Simulation summary

Formula & Symmetry & lab value & Functional & Remark & ΔH_f [eV atom⁻¹] \\
\hline
C6H6In2F2O4 & P-1 & - & r2SCAN+D4 & - & -0.75 \\
IrCo5Pt2 & Amm2 & - & MACE-MPA-0 (machine-learned potential) & - & -0.04 \\
SrAsP & Pna21 & - & PET-OMAD-S (machine-learned potential) & - & -0.64 \\
D03 trimanganese silicide & - & formation enthalpy = -25.6 kcal/mol (298 K) & RPA@PBEsol & doubtful: it includes the strain energy of another functional's geometry & -0.32 \\
Mn3Fe2Co2 & R3m & - & PBEsol & - & 0.03 \\
Au3Mo & R-3m & - & HSE06 & - & 0.24 \\
ZrSi5Ge6 & C222 & - & r²SCAN & - & 0.15 \\
Ni3Sr4As & Pmm2 & - & MACE-MPA-0 (machine-learned potential) & - & -0.30 \\
Pt9FeMn2 & P-3m1 & - & PBEsol & - & -0.27 \\
AlIn5Sb6 & C222 & - & PBEsol & - & -0.08 \\
InZnY & P63/mmc & - & PBEsol & - & -0.49 \\
Pd6Ti2HfMg3 & Cmmm & - & AM05 & doubtful: it includes the strain energy of another functional's geometry & -0.63 \\
C5N4 & R3c & - & PET-MAD-S 1.6+D3(BJ) (machine-learned potential) & - & 0.68 \\
Sn3HfS8 & P3m1 & - & HSE06+D3(BJ) & doubtful: it includes the strain energy of another functional's geometry & -0.91 \\
Zr7HfN8O4 & Imm2 & - & r²SCAN & - & -2.37 \\
TaCo & Cmcm & - & OFR2 & - & -0.24 \\
MnCa2I6 & R-3 & - & LDA & - & -1.50 \\
Pb2CoLa & Cmcm & - & r²SCAN & - & -0.25 \\
Ti3Ir2PdGaAl2 & Amm2 & - & LAK & - & -0.87 \\
SnZnSi2O6 & R-3 & - & rev-vdW-DF2 & - & -2.24 \\
NiZrGe4 & P4/mmm & - & PBEsol & - & -0.31 \\
CoFeEu6C8 & P-1 & - & PET-OMat-S (machine-learned potential) & - & -0.14 \\
Bi2CoZr3Hf3 & P-62m & - & AM05 & - & -0.41 \\
Cu4KRbCs6P4 & Cm & - & r²SCAN & doubtful: it includes the strain energy of another functional's geometry & -0.39 \\
Ni3AgInBi & P-6m2 & - & HSE06 & - & 0.25 \\
1T-Lu2CCl2 & P-3m1 & - & HSE06+D3(BJ) & - & -1.81 \\
SnMnSc & Pnma & - & PBEsol & - & -0.32 \\
Ni3PtFe4 & C2/m & - & SevenNet-0 (machine-learned potential) & - & -0.07 \\
In7P2As2Sb3 & R3m & - & r²SCAN & - & -0.27 \\
Au2BaP2 & I4/mmm & - & PBEsol & - & -0.51 \\
CdK2Cl2Br2 & I4/mmm & - & PBEsol & - & -1.57 \\
TaNb2Mo3 & I4/mmm & - & HSE06 & - & -0.16 \\